According to DFT-PBE, a two-dimensional crystal of PtS2 (ε_biax = +1.2% in plane) has a lowest optical phonon at the zone centre (negative if imaginary) of 284.9 cm⁻¹.